{"formula": "Ca2HgCdSe4", "sg": "I-42m, No. 121", "xc": "r2SCAN", "E_form [eV atom⁻¹]": -1.23}
{"formula": "Y2Pt3Ga5", "sg": "Cmc21", "xc": "r2SCAN", "E_form [eV atom⁻¹]": -0.97}
{"formula": "CaGa2Sb2O7", "sg": "R32, No. 155", "case": "(11-20) slab", "xc": "r2SCAN", "γ_surf [J m⁻²]": 0.64}
{"formula": "V2Si2O7", "sg": "P-1", "xc": "r2SCAN", "remark": "without scattering by spins", "BTE-calculated LTC along the a axis at room temperature using r2SCAN [W/(m K)]": 7.05, "r2SCAN lattice thermal conductivity κ_L in the b direction at room temperature from the phonon Boltzmann equation [W/(m K)]": 7.01, "c-axis lattice thermal conductivity at room temperature from the Boltzmann transport equation with r2SCAN [W/(m K)]": 7.03, "isotropic average of the lattice thermal conductivity tensor at room temperature without isotopic disorder (phonon Boltzmann equation, r2SCAN meta-GGA) [W/(m K)]": 7.05, "largest eigenvalue of κ_lat (r2SCAN, phonon BTE, T = 300 K) [W/(m K)]": 7.17}
{"formula": "Sr4CdTl3", "sg": "I4/mmm, No. 139", "xc": "PBEsol", "ρ [g/cc]": 6.94, "energy above the lowest-energy combination of other phases [meV per atom]": -1, "total density of states (TDOS) at E_F [per eV per atom]": 0.60}
{"formula": "Cu3Ga", "sg": "I4/mmm, No. 139", "xc": "r2SCAN", "twice the first moment of the Eliashberg function α²F(ω) in r2SCAN [meV²]": 86, "logarithmic moment ω_log of the Eliashberg spectral function at the r2SCAN level [meV]": 14.2}
{"formula": "Cu2MgSiTe4", "sg": "I-42m, No. 121", "case": "temperature: 300", "xc": "PBEsol", "c-axis lattice thermal conductivity at room temperature (BTE, PBEsol) [W/(m K)]": 4.11}
{"formula": "Ba4P2O", "sg": "Cmce", "xc": "r²SCAN+rVV10", "V/N [Å³/atom]": 31.4}
{"formula": "Nd4ZnTe3", "sg": "Cmmm, No. 65", "xc": "r²SCAN+rVV10", "G-modulus [GPa]": 31, "Young's modulus E [GPa]": 78}
{"formula": "GdPt3", "sg": "Pm-3m, No. 221", "case": "(110) slab", "xc": "r2SCAN", "γ_surf [J m⁻²]": 1.80}
{"formula": "SrSb3O6", "sg": "R-3, No. 148", "case": "wavelength: 633, thickness: 10", "xc": "PBEsol", "remark": "only rough, in a semimetal", "principal plasma energy ratio ħω_p,mid/ħω_p,max": 0.42}
{"formula": "LiInGe2O6", "sg": "C2/c", "xc": "the Bethe-Salpeter equation (on r²SCAN's bands)", "BSE-calculated electron–hole binding energy of the lowest-lying spin-singlet exciton [eV]": 0.427, "exciton singlet–triplet splitting [meV]": 96.2, "oscillator strength of the first bright exciton along its strongest polarization direction [per nm³]": 2.0, "first bright exciton's total oscillator strength [per nm³]": 0.671, "offset above S_1 of the lowest singlet exciton that is not optically dark [meV]": 0.000, "energy of the first bright exciton relative to the lowest singlet exciton [meV]": 0.000}
{"formula": "Sc2BiTe", "sg": "Pbcm, No. 57", "case": "gap: HSE06", "xc": "r²SCAN+rVV10, with independent particles", "film thickness required to reach an optical density of 3 at 193 nm [nm]": 53, "193 nm refractive index (RI) of the film": 1.52, "imaginary part of the film's refractive index at 193 nm": 2.07}
{"formula": "BaOsSi", "sg": "P4/nmm, No. 129", "xc": "G0W0@r²SCAN", "inelastic lifetime τ of 2 eV electrons in the G0W0 approximation [fs]": 3.6, "electron λ_inel (2 eV, G₀W₀) [nm]": 1.4, "electron λ_inel (5 eV, G₀W₀) [nm]": 0.7, "τ_h at 2 eV (G₀W₀) [fs]": 3.3, "hole λ_inel (2 eV, G₀W₀) [nm]": 1.02}
{"formula": "As2Te2S", "sg": "P21/c, No. 14", "xc": "r²SCAN+rVV10", "G-modulus [GPa]": 15, "Young's modulus E [GPa]": 36}
{"formula": "Sr2Pd3Tl5", "sg": "Cmc21, No. 36", "xc": "r2SCAN", "magnetization M [μ_B/atom]": 0.00}
{"formula": "Ca3Sn2O7", "sg": "Cmc21, No. 36", "xc": "HSE06", "computed band gap E_g [eV]": 4.53}
{"formula": "InTi4N3", "sg": "P63/mmc, No. 194", "xc": "linear response in r²SCAN", "total EPC strength": 0.18}
{"formula": "Li2Pd3Au7", "sg": "Fmmm, No. 69", "xc": "r²SCAN+rVV10", "G-modulus [GPa]": 35, "Young's modulus E [GPa]": 97}
{"formula": "HfSnO3", "sg": "R-3, No. 148", "xc": "Boltzmann equation in r²SCAN+rVV10", "fractional contribution of intermode tunnelling to κ_ph at room temperature from the phonon Boltzmann equation in r2SCAN [%]": 1.39, "r2SCAN BTE mode-averaged phonon linewidth normalized by frequency at room temperature [%]": 1.80, "average κ_L at room temperature (BTE, r2SCAN) [W/(m K)]": 13.07}
{"formula": "V-phase Nb4Ni4Si7", "xc": "r2SCAN", "computed band gap E_g [eV]": 0.00}
{"formula": "YZr4N6", "sg": "C2/m, No. 12", "xc": "r2SCAN", "magnetization M [μ_B/atom]": 0.00}
{"formula": "RuSb2O6", "sg": "P42/mnm, No. 136", "case": "double counting: fixed, bands: r2scan, kelvin: 600", "xc": "r²SCAN+DMFT at 600 K with a fixed double counting, paramagnetic, with an assumed rate for phonons", "remark": "with mostly assumed scattering", "DMFT-calculated dc resistivity in the PM phase at 600 K [μΩ cm]": 295, "paramagnetic DMFT Seebeck coefficient at 600 K [μV/K]": -105}
{"formula": "LaY3S6", "sg": "P21/m, No. 11", "case": "temperature: 300", "xc": "PBEsol", "largest eigenvalue of the κ_l tensor at room temperature (Peierls–Boltzmann equation, DFT-PBEsol) [W/(m K)]": 4.84, "κ_l,avg (300 K, isotopically pure, BTE, PBEsol) [W/(m K)]": 3.67, "four-phonon scattering fraction for heat-carrying phonons at room temperature (BTE, PBEsol) [%]": 3.9, "Λ_50 (PBEsol phonon BTE, 300 K) [nm]": 39.0, "PBEsol lattice thermal conductivity κ_a at room temperature from the Peierls–Boltzmann equation [W/(m K)]": 2.72, "lattice thermal conductivity along the b axis at room temperature from the Boltzmann transport equation with PBEsol [W/(m K)]": 4.84}
{"formula": "SrNdPt4", "sg": "F-43m, No. 216", "xc": "r2SCAN", "energy width of the hyperbolic regime [eV]": 0.00, "CIELAB chroma": 8, "L*": 80, "redness (a*)": 3, "b* value": 7, "minimum plasma frequency over polarization directions [eV]": 4.54}
{"formula": "Li6Sr5", "sg": "Cmmm, No. 65", "case": "(131) slab", "xc": "PBEsol", "WF [eV]": 2.85}
{"formula": "BaLaBi", "sg": "I4/mmm, No. 139", "case": "(001) slab", "xc": "r2SCAN", "γ_surf [J m⁻²]": 0.26}
{"formula": "BiCuO2", "sg": "P21/m, No. 11", "xc": "HSE06+D3", "computed band gap E_g [eV]": 1.92}
{"formula": "BaSeF", "sg": "C2/m, No. 12", "xc": "r2SCAN", "incompressibility [GPa]": 44}
{"formula": "Y3Si6N11", "sg": "P4bm, No. 100", "xc": "HSE06, with r²SCAN's spin-orbit correction", "computed photodiode E_g [eV]": 4.31}
{"formula": "MgZn4S5", "sg": "P3m1, No. 156", "xc": "r²SCAN, quasi-harmonic to first order", "average Grüneisen parameter at room temperature (r2SCAN)": 0.69, "constant-volume thermal pressure coefficient at room temperature from the r2SCAN functional [MPa/K]": 1.27}
{"formula": "Mn8Rh", "sg": "I4/mmm, No. 139", "xc": "r2SCAN", "E_form [eV atom⁻¹]": -0.12}